| Crystal | Space group | Case | Functional | Remark | Defect formation enthalpy ΔHf [eV] |
|---|---|---|---|---|---|
| SrZnB2O5 | C2 | neutral H interstitial, 27-atom cell, from the pure elements | TPSS | doubtful: it includes the strain energy of another functional's geometry | 2.9 |